crystal, space group, method, result
ZnRu5Nb2B2, "P4/mbm, No. 127", DFT (r2SCAN), volume 12.7 Å³/atom
Al2PtIrNi2Mn2, "P-4m2, No. 115", DFT (r2SCAN), "electrons per atom (filled shells, Mn 3d) 5.6; band centre from the Fermi level (filled shells, Mn 3d) -3.07 eV; electrons per atom (filled shells, Ni 3d) 8.8; band centre from the Fermi level (filled shells, Ni 3d) -2.52 eV; electrons per atom (filled shells, Ir 5d) 8.2; band centre from the Fermi level (filled shells, Ir 5d) -3.51 eV"